{"formula": "added nitrogen atom in amorphous Ti37Al27C36", "case": "in one cell, at the highest saddle of the easiest endless path, with nearby atoms Al 1.81, Al 1.85, Al 1.93, Ti 2.41 Å away", "xc": "r2SCAN", "remark": "a learned potential made the glass", "imaginary vibrational frequency of N in the fixed host (lowest of three modes) [cm⁻¹]": 207, "N vibrational frequency (host atoms fixed, middle of three modes) [cm^-1]": 452, "N vibrational frequency (frozen host, highest of three modes) [cm^-1]": 790}
{"formula": "added nitrogen atom in amorphous WN", "case": "in one cell, at the highest saddle of the easiest endless path, with nearby atoms N 1.75, W 1.86, W 1.93 Å away", "xc": "r2SCAN", "remark": "a learned potential made the glass", "imaginary vibrational frequency of N in the fixed host (lowest of three modes) [cm⁻¹]": 224, "N vibrational frequency (host atoms fixed, middle of three modes) [cm^-1]": 386, "N vibrational frequency (frozen host, highest of three modes) [cm^-1]": 850}